Crystal	Symmetry	Theory	Absorption of a small sphere in water (400 to 700 nm) [μm²/μm³]	Absorption of a small sphere in water (700 to 1350 nm) [μm²/μm³]
Ni5Ga3Si2 (nickel gallium silicide)	#63	r²SCAN	18	6.6
Ca2Au15In2 intermetallic	#166	r²SCAN	24	3.7
La2PtZn3Al4 intermetallic	#115	r²SCAN	16	6.0
L12 TaRh3	-	r²SCAN	6.3	3.7
A15 V3Ir	Pm-3n	r²SCAN	9.4	2.8
ErMgPd intermetallic	#189	r²SCAN	27	5.2
LaIrSn5 intermetallic	#123	r²SCAN	11	3.7
MgZrPtZn intermetallic	#216	r²SCAN	17	4.3
Zr9Mo4Rh intermetallic	#194	r²SCAN	12	3.6
Sr2Pt3ZnAl4	P-4m2	r²SCAN	29	4.3
CaPt2Ga2 intermetallic	#139	r²SCAN	27	4.6
Ca2MgIr4Sn3 intermetallic	#115	r²SCAN	20	5.3